{"formula": "ordered Sn0.5Ge0.5S", "sg": "#166", "xc": "GGA-PBEsol", "lowest optical phonon frequency at Γ (imaginary shown as negative) [cm^-1]": -62.81}
{"formula": "ordered AlP0.4As0.6", "sg": "#160", "xc": "GFN1-xTB (tight binding)", "lowest optical phonon frequency at Γ (imaginary shown as negative) [cm^-1]": 41.06}
{"formula": "PdS4Zr", "sg": "#10", "case": "+1.2% (100) biaxial strain", "xc": "r²SCAN+rVV10", "lowest optical phonon frequency at Γ (imaginary shown as negative) [cm^-1]": -71.38}
{"formula": "MoSe4Zr", "sg": "#187", "case": "-2% (0001) biaxial strain", "xc": "GFN1-xTB (tight binding)", "remark": "doubtful: it relaxed to a cell whose proportions differ from the given one's by over 8%", "lowest optical phonon frequency at Γ (imaginary shown as negative) [cm^-1]": 17.37}
{"formula": "AlAsGaSb", "sg": "#160", "case": "-2% (0001) biaxial strain", "xc": "PET-OMat-S (machine-learned potential)", "lowest optical phonon frequency at Γ (imaginary shown as negative) [cm^-1]": 50.91}
{"formula": "hcp Ag", "sg": "#194", "case": "-0.5% uniaxial strain parallel to [0001]", "xc": "SCC-DFTB (tight binding)", "lowest optical phonon frequency at Γ (imaginary shown as negative) [cm^-1]": 39.90}
{"formula": "orthorhombic FeS2", "case": "-1.6% uniaxial strain parallel to [001]", "xc": "GGA-PBE", "lowest optical phonon frequency at Γ (imaginary shown as negative) [cm^-1]": 217.9}
{"formula": "cubic TiS2", "sg": "Fd-3m", "case": "+2.25% biaxial strain in the (001) plane", "xc": "GFN1-xTB (tight binding)", "lowest optical phonon frequency at Γ (imaginary shown as negative) [cm^-1]": -47.87}
{"formula": "SrScZnTaO6", "sg": "F-43m", "xc": "MACE-MPA-0 (machine-learned potential)", "lowest optical phonon frequency at Γ (imaginary shown as negative) [cm^-1]": -326.2}
{"formula": "CuPt-ordered InP0.5As0.5", "case": "+1% uniaxial strain parallel to [0001]", "xc": "GGA-PBEsol", "lowest optical phonon frequency at Γ (imaginary shown as negative) [cm^-1]": 47.42}
{"formula": "ordered Ge0.25Si0.75", "sg": "#156", "case": "-1% (10-10) biaxial strain", "xc": "Tersoff (force field)", "lowest optical phonon frequency at Γ (imaginary shown as negative) [cm^-1]": 141.6}
{"formula": "BaIn2", "sg": "#129", "case": "-4.5% uniaxial strain parallel to [110]", "xc": "GGA-PBEsol", "lowest optical phonon frequency at Γ (imaginary shown as negative) [cm^-1]": 49.44}
{"formula": "Mg2O6SnZr", "sg": "#123", "xc": "LDA", "lowest optical phonon frequency at Γ (imaginary shown as negative) [cm^-1]": -309.5}
{"formula": "Fe4Rh", "sg": "#166", "xc": "PET-OMat-S (machine-learned potential)", "lowest optical phonon frequency at Γ (imaginary shown as negative) [cm^-1]": 79.16}
{"formula": "ceria (CeO2)", "sg": "Fm-3m", "case": "-2% uniaxial strain along [110]", "xc": "GGA-PBE", "lowest optical phonon frequency at Γ (imaginary shown as negative) [cm^-1]": 252.3}
{"formula": "Ge2V3C3Sn2", "sg": "P3m1", "xc": "MACE-MPA-0 (machine-learned potential)", "lowest optical phonon frequency at Γ (imaginary shown as negative) [cm^-1]": 30.68}
{"formula": "Heusler Co2FeSi", "xc": "RPBE", "lowest optical phonon frequency at Γ (imaginary shown as negative) [cm^-1]": 233.6}
{"formula": "ordered GaP0.2As0.8", "sg": "#160", "xc": "SevenNet-0+D3(BJ) (machine-learned potential)", "lowest optical phonon frequency at Γ (imaginary shown as negative) [cm^-1]": 39.91}
{"formula": "Hf2SSe5Zr", "sg": "#156", "case": "+1% uniaxial strain parallel to [0001]", "xc": "rVV10", "lowest optical phonon frequency at Γ (imaginary shown as negative) [cm^-1]": 16.99}
{"formula": "GeHfO4", "sg": "#65", "case": "-0.8% (010) biaxial strain", "xc": "GGA-PBEsol", "lowest optical phonon frequency at Γ (imaginary shown as negative) [cm^-1]": 118.3, "mean electronic dielectric constant ε_∞": 4.634, "mean long-wavelength refractive index": 2.153}
{"formula": "C4GeSi4Sn", "sg": "#160", "xc": "SevenNet-0 (machine-learned potential)", "lowest optical phonon frequency at Γ (imaginary shown as negative) [cm^-1]": 70.41}
{"formula": "MoSSe", "case": "2D slab, isotropic in-plane strain of +2%", "xc": "GGA-PBEsol", "lowest optical phonon frequency at Γ (imaginary shown as negative) [cm^-1]": 204.1}
{"formula": "Nb3VC2", "sg": "P3m1", "case": "+2.4% shear strain between [0001] and [11-20]", "xc": "GGA-PBE", "lowest optical phonon frequency at Γ (imaginary shown as negative) [cm^-1]": 42.03}
{"formula": "α-B2Mo", "sg": "#191", "case": "-3% (0001) biaxial strain", "xc": "GGA-PBEsol", "lowest optical phonon frequency at Γ (imaginary shown as negative) [cm^-1]": 323.2}